Computed values

With MACE-MPA-0 (machine-learned potential), we obtain for GaAlO3 [R3m] (-1.6% biaxial strain in the (11-20) plane) a strain energy per atom of 4.977 meV per atom and an avg. in-plane stress (+ = tension) of -5.086 GPa.

With GFN1-xTB (tight binding), we obtain for B1 lead monotelluride ([111] axis strained uniaxially by +0.75%) a strain energy per atom of 0.236 meV per atom and a uniaxial stress (tension positive) of 0.311 GPa.

With PET-OMAD-S (machine-learned potential), we obtain for Ga2InP3 [No. 156] ((0001) biaxial strain, ε = -0.75%) a strain energy per atom of 1.200 meV per atom and an avg. in-plane stress (+ = tension) of -1.170 GPa.

With PBE+D3(BJ), we obtain for ordered Sn0.75Si0.25Se2 [No. 164] ((0001) biaxial strain, ε = -0.75%) a strain energy per atom of 1.187 meV per atom and an avg. in-plane stress (+ = tension) of -0.991 GPa.

With SevenNet-0 (machine-learned potential), we obtain for W3N8 [No. 65] ((100) in-plane biaxial strain of +1%, no out-of-plane cell relaxation) (remark: doubtful: it relaxed to a cell whose proportions differ from the given one's by over 8%) a strain energy per atom of 4.096 meV per atom and an avg. in-plane stress (+ = tension) of 4.960 GPa.

Calculations on alpha-quartz silicon(IV) oxide ((0001) in-plane biaxial strain of +1.6%, no out-of-plane cell relaxation) with PET-OMat-S+D3(BJ) (machine-learned potential) yield a strain energy per atom of 1.977 meV per atom and an avg. in-plane stress (+ = tension) of 1.556 GPa.

Calculations on ordered Ba0.5Sr0.5TiO3 [No. 38] ((001) biaxial strain, ε = +2.4%) with rigid-ion Morse (force field) (remark: doubtful) yield a strain energy per atom of 14.80 meV per atom and an avg. in-plane stress (+ = tension) of 7.640 GPa.

Calculations on ZrSiC2 [No. 160] (uniaxial ε_[0001] = +2.25%, ε⊥ = 0) with PET-MAD-S 1.6+D3(BJ) (machine-learned potential) yield a strain energy per atom of 7.163 meV per atom and a uniaxial stress (tension positive) of 7.549 GPa.